HfO2 in the tetragonal P42/nmc structure with Gd replacing 6.25% of the cations, charge-balanced by vacancies on 1.56% of the O sites, coherent with the (111) plane of the polar phase at +1% biaxial strain, in its own most stable orientation, one SQS supercell (Hf30Gd2O63) by r2SCAN+rVV10 (remark: the tetragonal cell is distorted, and is tetragonal only on average) => mean Born effective charge on Gd atoms 4.01 e, mean Born effective charge on Hf atoms 5.20 e, mean Born effective charge on O atoms -2.60 e
Gd-substituted polar orthorhombic ZrO2 with Gd on 6.25% of cation sites and 1.56% of the O sites vacant to compensate it, (111) thin film under -2% biaxial strain, one quasirandom Zr30Gd2O63 supercell by r2SCAN+rVV10 (remark: the polar phase is strongly distorted) => mean Born effective charge on Gd atoms 4.08 e, mean Born effective charge on Zr atoms 5.37 e, mean Born effective charge on O atoms -2.68 e